Relaxed structures from a DFT study of S on Zn's site at the perfect screw dislocation in ZnS (F-43m)

They can include metastable forms and reference structures, such as a clean host or a free molecule. Learned potentials proposed many of the starting structures, and made any amorphous part.

The defect in the dipole's cell (S289Zn287, charge -1, net moment 1 μB), relaxed in r2SCAN:
576
Lattice="20.1315 -18.6379 1.9058 19.5898 18.6379 -1.9058 0 0 15.2456" pbc="T T T"
Zn 13.937 9.675 -0.77
S 13.934 12.001 -0.841
Zn 27.163 9.772 -0.681
S 18.357 8.896 -0.58
S 24.965 8.978 -0.552
Zn 16.131 12.773 -0.588
S 22.766 5.841 -0.454
Zn 18.356 6.567 -0.505
Zn 24.96 6.644 -0.519
Zn 20.551 9.696 -0.514
S 20.552 12.027 -0.468
Zn 22.742 12.829 -0.46
S 16.122 15.093 -0.459
Zn 22.778 3.508 -0.298
S 22.717 15.158 -0.279
Zn 18.3 15.896 -0.295
Zn 37.21 0.352 0.038
S 31.59 0.555 -0.02
S 1.93 -0.392 0.065
Zn 27.267 0.427 0.144
Zn 4.095 0.426 0.162
Zn 25.158 -2.683 0.346
Zn 11.931 -2.748 0.404
S 8.495 -0.347 0.38
S 4.04 2.746 0.423
S 29.601 -3.456 0.557
Zn 6.226 3.532 0.608
Zn 32.685 3.455 0.708
S 6.223 5.857 0.664
Zn 29.625 -5.784 0.754
S 32.721 5.816 0.827
Zn 8.431 6.601 0.889
Zn 10.623 9.707 0.93
Zn 31.817 -2.802 1.049
Zn 9.792 -5.758 1.133
S 10.664 2.676 1.072
S 12.85 5.776 1.123
Zn 10.654 0.35 1.161
S 30.485 2.887 1.208
Zn 28.259 6.669 1.195
S 15.046 8.883 1.157
S 28.265 9.002 1.206
S 7.583 -6.531 1.317
Zn 12.871 3.441 1.285
Zn 15.051 6.554 1.27
Zn 17.244 9.666 1.313
S 17.246 11.992 1.323
S 9.814 -3.424 1.353
S 19.466 5.802 1.414
S 26.062 5.878 1.381
Zn 21.66 6.604 1.444
S 21.661 8.936 1.392
Zn 23.855 9.737 1.362
S 23.858 12.071 1.432
Zn 19.435 12.793 1.439
S 17.286 2.672 1.482
Zn 26.073 3.542 1.523
Zn 5.307 -2.663 1.596
S 15.14 -0.466 1.594
S 23.879 2.738 1.618
Zn 19.479 3.472 1.567
S 19.418 15.119 1.598
Zn 21.597 15.929 1.647
S 31.812 -0.537 1.677
Zn 17.325 0.343 1.706
S 21.737 -0.398 1.845
S 38.376 -0.423 1.904
Zn 23.922 0.407 1.887
S 28.435 -0.292 1.993
Zn 33.991 0.263 2.018
Zn 0.82 0.388 1.982
S 19.659 -3.523 2.089
Zn 15.261 -2.773 2.091
Zn 21.848 -2.721 2.127
S 5.202 -0.357 2.051
S 17.561 -15.967 2.331
Zn 19.745 -15.171 2.293
Zn 19.701 -5.85 2.302
S 13.088 -3.564 2.317
S 26.283 -3.47 2.276
Zn 7.364 0.449 2.287
S 19.74 -12.837 2.419
Zn 21.931 -12.041 2.435
S 21.931 -9.709 2.427
S 17.512 -6.645 2.356
S 24.117 -6.588 2.374
Zn 28.459 -2.554 2.369
Zn 36.004 3.411 2.37
Zn 15.329 -12.087 2.535
Zn 17.52 -8.976 2.451
Zn 24.128 -8.916 2.496
Zn 26.319 -5.792 2.482
S 33.823 2.598 2.536
S 7.344 2.764 2.525
S 15.326 -9.751 2.587
Zn 13.105 -5.88 2.56
S 28.552 -9.706 2.681
S 30.744 -6.603 2.692
S 9.54 5.806 2.825
Zn 31.587 6.573 2.762
Zn 10.893 -8.912 2.895
Zn 9.545 3.474 2.932
S 11.731 8.902 2.865
S 10.898 -6.574 2.996
Zn 32.966 -5.89 2.967
S 32.979 -3.582 2.97
Zn 11.744 6.572 3.001
S 13.945 11.967 2.989
Zn 29.338 3.539 3.1
S 29.362 5.889 3.076
Zn 13.941 9.648 3.05
Zn 27.162 9.77 3.13
Zn 6.465 -5.773 3.249
S 11.824 -0.525 3.221
S 13.975 2.645 3.225
S 16.158 5.773 3.198
S 18.354 8.897 3.23
Zn 16.139 12.746 3.232
Zn 18.354 6.567 3.304
Zn 24.96 6.642 3.287
S 24.963 8.977 3.26
Zn 20.548 9.698 3.295
S 20.548 12.028 3.342
Zn 35.157 -2.78 3.371
Zn 8.605 -2.619 3.403
Zn 13.997 0.304 3.448
S 27.153 2.768 3.444
Zn 16.17 3.441 3.36
S 22.765 5.842 3.357
Zn 22.739 12.831 3.35
S 16.143 15.06 3.368
S 6.433 -3.437 3.461
S 20.587 2.705 3.493
Zn 22.778 3.509 3.506
S 22.715 15.16 3.533
Zn 18.31 15.885 3.522
S 18.445 -0.429 3.646
Zn 20.631 0.377 3.724
Zn 27.179 0.419 3.719
S 35.186 -0.497 3.819
S 25.005 -0.378 3.829
S 1.933 -0.389 3.869
Zn 37.313 0.344 3.856
S 16.369 -3.555 4.016
Zn 18.55 -2.749 3.973
Zn 4.098 0.427 3.97
S 22.96 -3.496 4.06
Zn 25.158 -2.698 4.138
S 20.873 -15.929 4.182
Zn 23.055 -15.126 4.238
S 20.808 -6.62 4.22
Zn 11.929 -2.749 4.215
S 8.494 -0.347 4.192
S 4.041 2.747 4.233
S 23.047 -12.798 4.343
Zn 18.619 -12.087 4.335
Zn 20.817 -8.952 4.327
Zn 16.402 -5.881 4.258
Zn 23.002 -5.823 4.259
S 29.627 -3.454 4.347
S 16.427 -12.881 4.422
S 18.624 -9.749 4.353
S 25.24 -9.683 4.418
S 27.433 -6.581 4.414
Zn 6.227 3.533 4.418
Zn 25.242 -12.012 4.462
Zn 14.208 -8.992 4.507
S 14.212 -6.661 4.454
Zn 32.713 3.404 4.51
S 6.223 5.858 4.476
Zn 27.445 -8.911 4.56
Zn 29.635 -5.778 4.556
S 32.694 5.762 4.634
Zn 8.431 6.602 4.7
Zn 10.624 9.707 4.74
S 11.998 -9.718 4.768
S 32.048 -0.536 4.832
Zn 9.791 -5.759 4.945
Zn 31.843 -2.798 4.857
S 10.664 2.674 4.884
S 12.849 5.773 4.936
Zn 10.653 0.348 4.973
S 30.448 2.834 5.036
Zn 28.258 6.658 4.99
S 15.049 8.872 4.978
S 28.265 8.991 5.014
S 7.581 -6.532 5.13
Zn 12.871 3.439 5.097
Zn 15.052 6.545 5.086
Zn 17.247 9.657 5.13
S 17.25 11.981 5.146
S 9.812 -3.425 5.165
S 19.463 5.804 5.225
S 26.06 5.878 5.194
S 21.657 8.938 5.203
Zn 23.852 9.738 5.172
S 23.855 12.072 5.243
Zn 30.241 0.591 5.291
S 17.284 2.673 5.294
Zn 26.06 3.546 5.33
Zn 21.657 6.606 5.254
Zn 19.437 12.788 5.255
Zn 5.305 -2.662 5.408
S 15.137 -0.467 5.406
S 23.875 2.739 5.431
Zn 19.476 3.473 5.377
S 19.423 15.112 5.419
Zn 17.321 0.343 5.517
Zn 21.599 15.927 5.463
S 21.739 -0.399 5.66
S 38.417 -0.436 5.739
Zn 23.922 0.414 5.703
S 28.259 -0.365 5.764
Zn 33.937 0.275 5.813
Zn 0.848 0.389 5.803
S 19.658 -3.527 5.9
Zn 15.259 -2.774 5.902
Zn 21.846 -2.723 5.937
S 5.201 -0.356 5.862
S 17.568 -15.976 6.149
Zn 19.748 -15.168 6.106
Zn 19.697 -5.855 6.112
S 13.086 -3.566 6.129
S 26.288 -3.468 6.086
Zn 7.364 0.45 6.099
S 19.74 -12.836 6.233
Zn 21.931 -12.04 6.247
S 21.931 -9.708 6.24
S 17.507 -6.655 6.167
S 24.118 -6.586 6.185
Zn 28.505 -2.69 6.197
Zn 36.01 3.405 6.187
Zn 15.308 -12.114 6.346
Zn 17.51 -8.989 6.261
Zn 24.128 -8.916 6.308
Zn 26.32 -5.799 6.29
S 7.346 2.765 6.335
S 15.314 -9.774 6.397
Zn 13.102 -5.882 6.37
S 33.817 2.607 6.367
S 28.552 -9.704 6.492
S 30.746 -6.603 6.501
S 9.541 5.807 6.636
Zn 31.594 6.573 6.573
Zn 10.891 -8.917 6.701
Zn 9.546 3.475 6.743
S 11.731 8.904 6.676
S 10.896 -6.579 6.806
Zn 32.968 -5.893 6.782
S 32.985 -3.591 6.775
Zn 11.745 6.573 6.812
S 13.946 11.968 6.807
S 29.363 5.9 6.888
Zn 13.942 9.65 6.866
Zn 27.161 9.767 6.937
S 11.823 -0.526 7.034
S 13.975 2.644 7.038
Zn 29.326 3.584 6.974
S 16.158 5.772 7.016
S 18.355 8.894 7.048
Zn 16.138 12.753 7.046
Zn 6.463 -5.773 7.06
Zn 18.355 6.565 7.119
Zn 24.955 6.645 7.099
S 24.962 8.978 7.069
Zn 20.548 9.696 7.11
Zn 35.155 -2.782 7.172
Zn 8.603 -2.618 7.215
Zn 16.17 3.44 7.175
S 22.762 5.843 7.167
S 20.548 12.026 7.159
Zn 22.738 12.83 7.164
S 16.136 15.068 7.181
S 6.43 -3.437 7.274
Zn 13.996 0.304 7.261
S 20.583 2.704 7.303
S 27.156 2.775 7.259
Zn 22.771 3.512 7.319
Zn 18.305 15.885 7.336
S 22.713 15.159 7.35
S 18.441 -0.431 7.457
Zn 20.624 0.376 7.533
S 35.17 -0.495 7.598
S 25.024 -0.374 7.641
Zn 27.182 0.466 7.631
S 1.942 -0.392 7.694
Zn 37.301 0.337 7.66
S 16.368 -3.558 7.826
Zn 18.548 -2.752 7.784
Zn 4.104 0.428 7.786
S 22.964 -3.494 7.87
S 20.878 -15.928 7.993
Zn 23.059 -15.123 8.05
S 20.807 -6.62 8.031
Zn 11.928 -2.749 8.026
Zn 25.161 -2.702 7.954
S 8.492 -0.347 8.005
S 4.046 2.748 8.043
Zn 18.613 -12.088 8.146
Zn 20.814 -8.953 8.138
Zn 16.401 -5.884 8.068
Zn 23.002 -5.823 8.07
S 16.42 -12.886 8.233
S 23.048 -12.795 8.154
S 18.62 -9.751 8.164
S 25.242 -9.681 8.23
S 27.437 -6.576 8.225
S 29.639 -3.449 8.176
Zn 6.231 3.535 8.229
Zn 25.243 -12.01 8.273
Zn 14.208 -8.996 8.317
S 14.21 -6.665 8.264
Zn 32.712 3.425 8.344
S 6.226 5.86 8.286
Zn 27.447 -8.908 8.371
Zn 29.644 -5.784 8.368
S 32.034 -0.463 8.493
S 32.691 5.775 8.451
Zn 8.433 6.605 8.511
S 11.997 -9.722 8.575
Zn 31.868 -2.732 8.626
Zn 10.625 9.711 8.551
S 10.663 2.676 8.695
S 12.849 5.777 8.748
Zn 9.79 -5.76 8.754
Zn 10.652 0.35 8.785
Zn 28.253 6.663 8.811
S 15.047 8.881 8.797
S 28.264 8.993 8.823
S 7.581 -6.535 8.938
S 30.449 2.841 8.878
Zn 12.871 3.442 8.909
Zn 15.051 6.553 8.9
Zn 17.246 9.663 8.944
S 9.812 -3.426 8.975
S 19.465 5.801 9.039
S 26.057 5.879 9.004
S 21.66 8.935 9.016
Zn 23.853 9.737 8.984
S 17.246 11.988 8.963
S 17.286 2.671 9.107
Zn 21.657 6.604 9.069
S 23.858 12.07 9.055
Zn 19.434 12.79 9.069
Zn 5.303 -2.661 9.222
S 15.139 -0.467 9.218
S 23.871 2.737 9.239
Zn 19.478 3.471 9.192
Zn 26.051 3.553 9.16
S 19.413 15.115 9.236
Zn 17.324 0.341 9.331
Zn 30.297 0.595 9.279
Zn 21.59 15.928 9.278
S 21.733 -0.401 9.466
Zn 23.911 0.411 9.512
S 28.278 -0.353 9.599
S 38.401 -0.435 9.554
Zn 33.912 0.273 9.59
Zn 0.836 0.386 9.617
S 19.657 -3.528 9.71
Zn 15.26 -2.775 9.713
Zn 21.844 -2.725 9.749
S 5.199 -0.356 9.681
Zn 19.748 -15.17 9.916
Zn 19.696 -5.855 9.924
S 13.087 -3.566 9.939
S 26.285 -3.467 9.9
Zn 7.362 0.451 9.913
S 17.569 -15.981 9.962
S 19.737 -12.837 10.043
S 17.506 -6.655 9.978
S 24.118 -6.586 9.996
Zn 28.496 -2.694 10.023
Zn 36.004 3.406 9.998
Zn 21.929 -12.04 10.058
S 21.93 -9.708 10.05
Zn 17.51 -8.988 10.073
Zn 24.127 -8.917 10.119
Zn 26.32 -5.801 10.103
S 7.345 2.766 10.148
Zn 15.31 -12.111 10.16
S 15.314 -9.772 10.209
Zn 13.103 -5.882 10.181
S 33.814 2.609 10.18
S 28.554 -9.702 10.303
S 30.746 -6.598 10.315
S 9.543 5.811 10.447
Zn 31.585 6.588 10.392
Zn 10.89 -8.916 10.511
S 11.732 8.912 10.488
S 10.896 -6.578 10.615
Zn 32.962 -5.865 10.583
S 32.971 -3.559 10.563
Zn 9.546 3.478 10.554
Zn 11.746 6.58 10.624
S 13.931 12.004 10.621
S 29.357 5.905 10.703
Zn 13.936 9.677 10.678
Zn 27.159 9.774 10.746
S 11.824 -0.525 10.844
S 13.975 2.645 10.849
Zn 29.322 3.589 10.827
S 16.16 5.773 10.826
Zn 6.464 -5.772 10.868
Zn 18.356 6.566 10.931
Zn 24.956 6.642 10.918
S 18.358 8.895 10.858
S 24.963 8.976 10.881
Zn 20.551 9.696 10.921
Zn 16.13 12.769 10.858
Zn 35.144 -2.76 10.979
Zn 8.605 -2.618 11.025
Zn 16.17 3.441 10.985
S 22.764 5.839 10.98
S 20.552 12.026 10.969
Zn 22.742 12.829 10.975
S 16.111 15.086 10.999
S 6.433 -3.437 11.084
Zn 13.997 0.305 11.072
S 20.588 2.702 11.116
S 27.147 2.775 11.073
Zn 22.777 3.508 11.139
S 22.716 15.158 11.158
Zn 18.288 15.889 11.151
S 18.448 -0.43 11.269
S 35.128 -0.475 11.409
S 25 -0.379 11.444
Zn 20.635 0.375 11.352
S 1.925 -0.392 11.513
Zn 37.269 0.336 11.47
Zn 27.152 0.466 11.458
S 16.37 -3.556 11.637
Zn 18.551 -2.75 11.596
Zn 4.091 0.427 11.601
S 22.957 -3.497 11.681
S 20.884 -15.929 11.8
S 20.805 -6.621 11.841
Zn 11.93 -2.748 11.838
Zn 25.153 -2.703 11.771
S 8.494 -0.346 11.816
Zn 23.063 -15.124 11.859
Zn 20.813 -8.953 11.95
Zn 16.402 -5.881 11.88
Zn 22.999 -5.825 11.882
S 4.042 2.747 11.857
S 16.42 -12.884 12.045
S 23.05 -12.796 11.963
Zn 18.613 -12.088 11.958
S 18.62 -9.751 11.975
S 25.243 -9.681 12.04
S 27.435 -6.577 12.038
S 29.629 -3.449 11.987
Zn 6.227 3.534 12.042
Zn 25.245 -12.01 12.084
Zn 14.208 -8.991 12.129
S 14.211 -6.661 12.075
S 31.952 -0.403 12.14
S 6.226 5.86 12.098
Zn 27.448 -8.909 12.183
Zn 29.641 -5.783 12.182
Zn 32.676 3.439 12.153
S 32.685 5.791 12.26
Zn 8.433 6.607 12.322
S 11.995 -9.71 12.386
Zn 31.845 -2.67 12.391
Zn 10.627 9.72 12.364
S 10.664 2.677 12.506
Zn 9.792 -5.759 12.565
Zn 10.654 0.351 12.596
S 12.85 5.778 12.558
Zn 28.246 6.683 12.622
S 15.048 8.884 12.598
S 28.262 9.01 12.633
S 7.582 -6.53 12.748
S 30.44 2.802 12.69
Zn 12.871 3.443 12.72
Zn 15.052 6.555 12.708
S 9.813 -3.425 12.786
S 19.467 5.801 12.849
S 26.059 5.874 12.817
S 21.662 8.935 12.827
Zn 17.247 9.666 12.751
Zn 23.856 9.737 12.796
S 17.248 11.992 12.766
S 17.286 2.672 12.917
Zn 21.66 6.603 12.881
S 23.86 12.071 12.866
Zn 19.437 12.791 12.877
Zn 5.306 -2.662 13.031
S 15.14 -0.466 13.028
Zn 19.479 3.471 13.002
Zn 26.068 3.541 12.999
S 19.417 15.116 13.038
Zn 17.325 0.342 13.14
S 23.879 2.735 13.056
Zn 21.595 15.927 13.084
S 21.748 -0.397 13.283
Zn 23.938 0.408 13.35
Zn 30.24 0.519 13.259
S 28.19 -0.386 13.398
S 38.36 -0.431 13.375
Zn 0.805 0.384 13.433
Zn 33.791 0.35 13.378
S 19.66 -3.525 13.522
Zn 15.261 -2.772 13.524
S 5.2 -0.357 13.489
Zn 21.848 -2.721 13.564
Zn 19.759 -15.168 13.72
Zn 19.698 -5.852 13.736
S 26.264 -3.482 13.714
Zn 7.363 0.451 13.723
S 17.585 -15.976 13.759
S 17.509 -6.651 13.789
S 24.112 -6.592 13.808
S 13.088 -3.563 13.75
Zn 28.469 -2.699 13.829
S 19.743 -12.835 13.852
Zn 21.933 -12.04 13.867
S 21.93 -9.709 13.861
Zn 17.511 -8.984 13.884
Zn 24.127 -8.92 13.93
Zn 26.312 -5.809 13.917
Zn 15.307 -12.105 13.971
S 15.315 -9.765 14.019
Zn 13.105 -5.879 13.993
S 33.867 2.688 13.954
S 7.345 2.766 13.959
S 28.556 -9.699 14.115
S 30.743 -6.586 14.129
Zn 31.591 6.594 14.212
Zn 10.891 -8.909 14.327
S 9.542 5.81 14.258
S 11.732 8.911 14.298
S 10.898 -6.571 14.427
Zn 32.945 -5.81 14.392
S 32.923 -3.474 14.379
Zn 9.545 3.477 14.365
Zn 11.745 6.579 14.434
S 29.358 5.943 14.501
Zn 29.355 3.625 14.634
S 16.16 5.773 14.634
Zn 6.467 -5.773 14.682
S 11.825 -0.524 14.656
S 13.975 2.646 14.66
Zn 35.12 -2.738 14.798
Zn 8.606 -2.618 14.836
Zn 16.171 3.441 14.795
S 6.434 -3.438 14.895
Zn 13.998 0.305 14.883
S 20.587 2.704 14.927
S 27.181 2.757 14.886
S 18.446 -0.429 15.079
S 35.032 -0.441 15.208
Zn 20.631 0.376 15.157
S 25.047 -0.364 15.273
S 16.371 -3.553 15.449
Zn 18.552 -2.749 15.407
S 22.962 -3.491 15.494
S 20.873 -15.931 15.616
Zn 16.453 -15.192 15.686
Zn 23.055 -15.128 15.673
S 20.81 -6.615 15.653
Zn 16.405 -5.878 15.692
Zn 23.004 -5.817 15.695
S 23.047 -12.799 15.776
Zn 18.631 -12.072 15.766
S 18.629 -9.738 15.786
Zn 20.822 -8.945 15.761
S 27.428 -6.585 15.85
S 16.441 -12.853 15.852
Zn 25.242 -12.014 15.896
S 25.24 -9.685 15.852
Zn 14.213 -8.985 15.941
S 14.214 -6.655 15.887
Zn 27.445 -8.914 15.995
S 12.001 -9.7 16.2
